r²SCAN+D3(BJ) predicts that CTe2 (space group Pbcn, orthorhombic) (at 0.5 GPa) (remark: doubtful) has a hole mass (harmonic mean over directions) of 0.325 m_e.
SOGGA11 predicts that anti-B-sesquioxide-type Mg3N2 (remark: doubtful) has a hole mass (harmonic mean over directions) of 1.222 m_e.
LDA+U predicts that Ca2UP2O10 (space group C2/m, monoclinic) (remark: doubtful) has a hole mass (harmonic mean over directions) of 3.240 m_e.
PBEsol predicts that CaTiO3 (space group I4/m, tetragonal) (at the lattice parameters of PbTiO3) has a hole mass (harmonic mean over directions) of 2.177 m_e.
HSE06 gives SrMg2As2O8 (space group P-3, trigonal) (remark: doubtful) a hole mass (harmonic mean over directions) of 7.237 m_e.
HSE06+D3 gives C6H18BGaO (space group P2_1/c, monoclinic) (remark: doubtful) a hole mass (harmonic mean over directions) of 4.329 m_e.
rVV10 predicts that C2H6Cl5SeTa (space group Cmc2_1, orthorhombic) has a hole mass (harmonic mean over directions) of 3.477 m_e.
optB88-vdW gives Pb3ZnS4 (space group P4/mmm, tetragonal) a hole mass (harmonic mean over directions) of 0.157 m_e.
rev-vdW-DF2 predicts that Ga2SeS (space group R3m) has a hole mass (harmonic mean over directions) of 0.298 m_e.
PBEsol+D3 predicts that CO2 (space group P4_2/mnm, tetragonal) (at 2 GPa) (remark: doubtful) has a hole mass (harmonic mean over directions) of 2.373 m_e.
PBEsol gives RbHSe (space group P2_1/m, monoclinic) a hole mass (harmonic mean over directions) of 0.794 m_e, a shear modulus (Hill average) of 3.54 GPa, a Young's modulus (Hill average) of 9.65 GPa, a Poisson's ratio (Hill average) of 0.365 and a longitudinal speed of sound in a polycrystal of 2.259 km/s.
r²SCAN+rVV10 predicts that C16H11BrO (space group P1, triclinic) has a hole mass (harmonic mean over directions) of 2.559 m_e.
WC predicts that 15R-ZnS (space group R3m, rhombohedral) (+1.5% [1-100]/[11-20] shear strain) has a hole mass (harmonic mean over directions) of 0.476 m_e, an energy relative to the unstrained cell of 0.445 meV/atom and a shear stress of 0.472 GPa. When unstrained ZnS (phase not stated) is measured, the hole mass is 0.59 m_e.
r2SCAN gives CaZn2O3 (space group P3m1) (remark: doubtful) a hole mass (harmonic mean over directions) of 1.232 m_e.
LDA gives SnHg2Zn2S5 (space group C222_1, orthorhombic) (remark: doubtful: the gap is so narrow that the bands may be inverted) a hole mass (harmonic mean over directions) of 0.915 m_e.
v2-sregTM predicts that NaAlSiSe4 (space group I-4) (on the lattice of AgAlSiSe4) has a hole mass (harmonic mean over directions) of 1.348 m_e.
MGGAC predicts that MoPF6 (space group R-3) has a hole mass (harmonic mean over directions) of 2.876 m_e and a largest spin moment on one atom of 2.612 μB.
mBJ gives Ba2MgN6Si6O6 (space group R-3) a hole mass (harmonic mean over directions) of 3.631 m_e.
GFN1-xTB (tight binding) gives ST12 Ge ((001) biaxial strain, ε = +1%) a hole mass (harmonic mean over directions) of 0.208 m_e, an energy relative to the unstrained cell of 1.943 meV/atom and a mean in-plane stress, positive in tension of 1.369 GPa. Measurements on unstrained Ge (Fd-3m) find a hole mass of 0.28 m_e (298 K).
MVS gives RbPbBi (space group P6_3mc, hexagonal) a hole mass (harmonic mean over directions) of 0.295 m_e.
rVV10 predicts that C20H28Br2O4 (space group P2_1/c, monoclinic) (at 4 GPa) has a hole mass (harmonic mean over directions) of 3.273 m_e.
LDA predicts that PbGe3O8 (space group C2/m, monoclinic) has a hole mass (harmonic mean over directions) of 1.498 m_e.
LDA gives scheelite-type PbWO4 (uniaxial [001] strain of -0.5%) a hole mass (harmonic mean over directions) of 1.508 m_e.
r²SCAN+D3(BJ)+SOC predicts that Rb2LaSbTe3S (space group Pm, monoclinic) has a hole mass (harmonic mean over directions) of 0.703 m_e.